First-principles data

Compound	Space group	Case	Method	Remark	Result
cubic Y2O3	-	calcium-fluorine pair (Ca_{Y}–F_{O}), charge +1, spin 1/2, on the Y site with 6 O at a mean 2.28 Å, about C1 symmetry, nucleus: Y with 6 O at 2.16 to 2.55 Å, 2.55 Å from the atom with the most spin	DD-PBE0 on HSE06 geometries	-	atomic spin population (Voronoi partitioning) -0.001 electrons
monoclinic HfO2	P21/c	Sc on Hf's site next to Ti on Hf's site, charge 0, spin 1/2, about C1 symmetry, nucleus: Hf with 7 O at 2.05 to 2.23 Å, 2.23 Å from the atom with the most spin	PBEsol on HSE06 geometries	a lower, rearranged state exists	atomic spin population (Voronoi partitioning) -0.009 electrons
4H-SiC	-	ruthenium interstitial defect, 4H polytype, charge -1, spin 1/2, about C1 symmetry, nucleus: C with 4 Si at 1.85 to 1.89 Å, 4.7 Å from the atom with the most spin	r2SCAN on HSE06 geometries	-	atomic spin population (Voronoi partitioning) 0.022 electrons
hafnon (HfSiO4)	-	nickel-on-hafnium substitution, charge 0, spin 1, about C1 symmetry, nucleus: Si with 4 O at 1.61 to 1.64 Å, 3.58 Å from the atom with the most spin	DFT-HSE06	-	atomic spin population (Voronoi partitioning) 0.003 electrons; PAW-sphere s spin population of the atom 0.001 electrons; spin-up minus spin-down p occupation in the atom's PAW sphere 0.002 electrons; d-orbital spin population in the atom's PAW sphere 0.001 electrons
m-ZrO2	-	calcium-tantalum pair (Ca_{Zr}–Ta_{Zr}), charge -2, spin 1/2, about C1 symmetry, nucleus: Zr with 7 O at 2.07 to 2.27 Å, 3.46 Å from the atom with the most spin	PBEsol on HSE06 geometries	-	atomic spin population (Voronoi partitioning) 0.033 electrons
MgO	Fm-3m, cubic	gallium-sodium pair (Ga_{Mg}–Na_{Mg}), charge -1, spin 1/2, about C2v symmetry, nucleus: Ga with 6 O at 2.08 to 2.29 Å, part of the defect and with the most spin	DD-PBE0 on HSE06 geometries	this charge is never the stable one	atomic spin population (Voronoi partitioning) 0.406 electrons
wurtzite GaN	-	indium-vacancy pair (In_{Ga}–V_{Ga}), charge -1, spin 1, about Cs symmetry, nucleus: Ga with 4 N at 1.92 to 1.95 Å, 1.93 Å from the atom with the most spin, mean of 2 alike	DFT-HSE06	-	atomic spin population (Voronoi partitioning) -0.002 electrons; PAW-sphere s spin population of the atom -0.005 electrons; spin-up minus spin-down p occupation in the atom's PAW sphere -0.010 electrons; d-orbital spin population in the atom's PAW sphere 0.010 electrons
sapphire (Al2O3)	-	carbon-fluorine pair (C_{O}–F_{O}), charge 0, spin 1/2, about C1 symmetry, nucleus: F with 2 Al at 1.84 to 1.90 Å, part of the defect, 2.71 Å from the atom with the most spin	DFT-HSE06	-	atomic spin population (Voronoi partitioning) 0.002 electrons
HfZrO4	Pc, monoclinic	titanium-hydrogen pair (Ti_{Hf}–H_{i}), polar orthorhombic phase, Hf and Zr in alternate (001) planes, charge -3, spin 1, about C1 symmetry, nucleus: Zr with 7 O at 2.07 to 2.34 Å, 3.4 Å from the atom with the most spin	PBEsol on HSE06 geometries	-	atomic spin population (Voronoi partitioning) 0.048 electrons
zinc-blende GaP	F-43m	Te on P's site next to interstitial H, charge +1, spin 1/2, about Cs symmetry, nucleus: Ga with 4 P at 2.36 to 2.62 Å, with the most spin	r2SCAN on HSE06 geometries	this charge is never the stable one	atomic spin population (Voronoi partitioning) 0.248 electrons
β-Ga2O3	C2/m	Li on Ga's site next to S on O's site, charge +1, spin 1/2, on the Ga site with 4 O at a mean 1.84 Å and the O site with 3 Ga at a mean 1.91 Å, about C1 symmetry, nucleus: Ga with 5 O at 1.93 to 2.07 Å and 1 S at 2.38 Å, 2.38 Å from the atom with the most spin	r2SCAN on HSE06 geometries	this charge is never the stable one	atomic spin population (Voronoi partitioning) -0.005 electrons
rutile TiO2	P42/mnm, tetragonal	rhenium-on-titanium substitution, charge 0, spin 3/2, about D2h symmetry, nucleus: Re with 6 O at 2.00 Å, part of the defect and with the most spin	r2SCAN on HSE06 geometries	-	atomic spin population (Voronoi partitioning) 2.004 electrons
alpha-quartz SiO2	-	germanium-copper pair (Ge_{Si}–Cu_{i}), charge 0, spin 1/2, about C1 symmetry, nucleus: Cu with 2 O at 1.93 to 1.98 Å and 1 Ge at 2.33 Å, part of the defect and with the most spin	PBEsol on HSE06 geometries	this charge is never the stable one	atomic spin population (Voronoi partitioning) 0.307 electrons
bixbyite In2O3	Ia-3, cubic	gallium-fluorine pair (Ga_{In}–F_{i}), charge 0, spin 1/2, on the In site with 6 O at a mean 2.18 Å, about C1 symmetry, nucleus: F with 2 In at 2.11 to 2.14 Å and 1 O at 2.34 Å, part of the defect, 2.34 Å from the atom with the most spin	DFT-HSE06	-	atomic spin population (Voronoi partitioning) 0.048 electrons; PAW-sphere s spin population of the atom 0.001 electrons; spin-up minus spin-down p occupation in the atom's PAW sphere 0.047 electrons
hexagonal La2O3	-	germanium-on-lanthanum substitution, charge -2, spin 1/2, about C1 symmetry, nucleus: La with 7 O at 2.33 to 3.15 Å, 3.71 Å from the atom with the most spin	r2SCAN on HSE06 geometries	this charge is never the stable one	atomic spin population (Voronoi partitioning) 0.037 electrons
diamond-cubic Ge	Fd-3m, cubic	sulfur-oxygen pair (S_{Ge}–O_{i}), at the measured lattice, charge +1, spin 1/2, about C1 symmetry, nucleus: Ge with 4 Ge at 2.44 to 2.45 Å, 6.11 Å from the atom with the most spin	DD-PBE0 on HSE06 geometries	-	atomic spin population (Voronoi partitioning) 0.020 electrons
zinc-blende SiGe	-	nickel-on-silicon substitution, an ordered alloy, charge -2, spin 1, about C3v symmetry, nucleus: Ge with 1 Ni at 2.33 Å and 3 Si at 2.37 Å, 2.33 Å from the atom with the most spin	DFT-HSE06	-	atomic spin population (Voronoi partitioning) 0.000 electrons; PAW-sphere s spin population of the atom -0.004 electrons; spin-up minus spin-down p occupation in the atom's PAW sphere -0.011 electrons; d-orbital spin population in the atom's PAW sphere 0.007 electrons
zinc-blende GaAs	-	palladium-on-gallium substitution, charge -1, spin 1, about C3v symmetry, nucleus: Pd with 4 As at 2.44 to 2.46 Å, part of the defect and with the most spin	DFT-HSE06	the ground state is unsure; sensitive to the k-mesh	atomic spin population (Voronoi partitioning) 0.720 electrons; PAW-sphere s spin population of the atom -0.001 electrons; spin-up minus spin-down p occupation in the atom's PAW sphere 0.036 electrons; d-orbital spin population in the atom's PAW sphere 0.541 electrons
diamond cubic Si	Fd-3m	Au on Si's site next to Se on Si's site, charge +2, spin 1/2, about Cs symmetry, nucleus: Si with 4 Si at 2.34 to 2.37 Å, 6.08 Å from the atom with the most spin, mean of 2 alike	PBEsol on HSE06 geometries	-	atomic spin population (Voronoi partitioning) 0.033 electrons
cubic diamond (C)	-	substitutional hafnium atom, charge -1, spin 1/2, about D2d symmetry, nucleus: C with 4 C at 1.54 Å, 5.28 Å from the atom with the most spin, mean of 8 alike	r2SCAN on HSE06 geometries	-	atomic spin population (Voronoi partitioning) 0.003 electrons
zinc-blende InP	-	platinum-on-indium substitution, charge +1, spin 1, about Cs symmetry, nucleus: In with 4 P at 2.55 to 2.61 Å, 4.17 Å from the atom with the most spin	PBEsol on HSE06 geometries	the ground state is unsure	atomic spin population (Voronoi partitioning) 0.026 electrons
β-Si3N4	P63/m, hexagonal	bismuth-on-silicon substitution, charge 0, spin 1/2, about Cs symmetry, nucleus: Bi with 4 N at 2.09 to 2.11 Å, part of the defect, 2.11 Å from the atom with the most spin	PBEsol on HSE06 geometries	this charge is never the stable one	atomic spin population (Voronoi partitioning) 0.208 electrons